{"formula": "the gas-phase ion-pair formation e⁻ + SnMe2I2 → SnMe2I⁺ + I⁻ + e⁻", "xc": "CCSD(T)//ωB97X-D3(BJ)", "remark": "not checked against measurements", "thermochemical threshold energy at 0 K [eV]": 6.65}
{"formula": "Si(100)-(2×1) slab fully Cl-capped at the dimers, one Cl per dimer atom", "case": "etch step (*Si)2(*SiCl)GeCl + HCl(g) → (*Si)2GeCl2 + *SiHCl (HCl breaking the Ge-Si dimer bond; Ge in place of the reacting Si atom), 1.18 nm² cell", "xc": "RPBE//r2SCAN+rVV10", "remark": "r2SCAN+rVV10 missed its lab check on barriers; a lower path may exist", "activation barrier (from the adsorbed state) [eV]": 2.42, "transition-state energy (relative to the separated reactants) [eV]": 2.45, "reverse barrier [eV]": 1.26}
{"formula": "amorphous Si₃N₄ with surface densities of 4.3 NH₂ and 4.3 NH per nm²", "case": "reaction N-H* + Ru(tmm)(CO)3 → N-Ru(CO)3(tmm·H)* (Ru(tmm)(CO)3 = tricarbonyl(trimethylenemethane)ruthenium) at a full inhibitor layer of benzotriazole (bound by benzotriazole + NH2* → C6H4N3* + NH3; 3.4 per nm²), 1.16 nm² cell, gas at 10 Pa", "xc": "transition-state theory on rev-vdW-DF2//r2SCAN+rVV10", "remark": "not checked against measurements; a higher saddle may lie on the way; from a constrained structure, not a true saddle; its edge-sharing tetrahedra may be unusually reactive; one patch of a glass that a learned potential made; the slab has a lower form; the true top may be higher; with estimated vibrations", "Arrhenius activation energy of the reaction from the adsorbed state (250 °C) [eV]": 2.97, "log10 of the rate constant of the reaction from the adsorbed state in s⁻¹ (250 °C)": -15.4, "log10 of the reverse rate constant in s⁻¹ (250 °C)": 7.4, "log10 of the forward rate per site in s⁻¹, ignoring the reverse reaction (250 °C)": -25.0}
{"formula": "SiH₂CH₃/W(110)", "xc": "RPBE//rev-vdW-DF2", "remark": "the same calculation in rev-vdW-DF2 missed its lab check", "formation energy (against CH4(g), SiH4(g) and H2(g)) [eV]": -1.56}
{"formula": "individual Pd atom on the (110) surface of Ta", "case": "unreacted with the surface", "xc": "RPBE", "remark": "the same calculation in r2SCAN+rVV10 missed its lab check", "binding energy against the free atom (positive if bound) [eV]": 4.37}
{"formula": "zinc-blende InP", "sg": "F4̄3m, #216", "case": "Er substitutional on In, neutral, 1e20 defects/cm³", "xc": "HSE06 (partly with r2SCAN force constants) + T-matrix and Boltzmann transport", "remark": "the same calculation in r2SCAN missed its lab check", "reduction of the lattice thermal conductivity at 300 K [%]": 61, "added thermal resistivity at 300 K [m K/kW]": 22}
{"formula": "N on O's site in amorphous InGaZnO4", "case": "charge 0, with N bonded to Ga at 1.90 Å, In at 2.16 Å, In at 2.19 Å", "xc": "r2SCAN meta-GGA", "remark": "a learned potential made the glass", "Bader charge of that N [e]": -1.09}
{"formula": "clean Ru(0001) surface", "case": "reaction HfCp(NMe2)3 → C11H22HfN3* + H* (by C-H scission; HfCp(NMe2)3 = (cyclopentadienyl)tris(dimethylamido)hafnium) at a full inhibitor layer of iodoethane (bound by EtI → C2H4* + I* + ½ H2; 2.5 per nm²), less one molecule per cell,, 1.57 nm² cell, gas at 10 Pa", "xc": "transition-state theory on optB88-vdW//r2SCAN+rVV10", "remark": "not checked against measurements; with estimated vibrations", "Arrhenius activation energy of the reaction from the adsorbed state (250 °C) [eV]": 0.88, "log10 of the rate constant of the reaction from the adsorbed state in s⁻¹ (250 °C)": 4.6, "log10 of the reverse rate constant in s⁻¹ (250 °C)": 7.4, "log10 of the reaction probability per collision (250 °C)": -1.0}